First-principles data

LiIrIn2 in Fm-3m
functional: HSE06 hybrid DFT
calculated band gap: 0.00 eV

orthorhombic KCuCO3 in Cmce
functional: HSE06 hybrid DFT
calculated least direct gap: 4.00 eV

cubic KBaScWO6 in F-43m, (311) face
functional: DFT (PBEsol)
remark: may be polar
surface energy: 1.24 J/m2

Co21Cu6Al25Ge2 in Cmmm
functional: r2SCAN meta-GGA
formation energy: -0.44 eV/atom

tetragonal Ba2FeO4 in I4/mmm
functional: r2SCAN meta-GGA
remark: the magnetic order is undecided
net magnetic moment: 0.56 μB/atom

tetragonal CoIr2Te3I3 in P42/mmc, non-spin-polarized
functional: r2SCAN meta-GGA
formation energy: -0.17 eV/atom

K2TeOF4 in Cmcm
functional: r²SCAN+rVV10
density: 3.68 g/cm³
energy above competing phases: 10 meV/atom
cohesive energy: 3.83 eV/atom

tetragonal Y2Co14B in P42/mnm
functional: r2SCAN meta-GGA
net magnetic moment: 1.27 μB/atom
experiment: saturation moment per atom 1.08 μB (295 K)

monoclinic SrTaN2 in P21/m
functional: r²SCAN+rVV10
calculated band gap: 0.00 eV

orthorhombic TiCoCu2 in Pmmn, (012) face
functional: r2SCAN meta-GGA
work function: 4.62 eV

LiLa2SbO6 in P21/c
functional: HSE06 hybrid DFT
calculated band gap: 6.00 eV

monoclinic Y16Pt7Ge8 in Pm, hydrogen at an interstitial site
functional: DFT (PBEsol)
binding energy of one added H atom: 0.94 eV
volume that one added H atom takes up: 0.5 Å³
change of the cell's net moment with one H atom added: 0.00 μB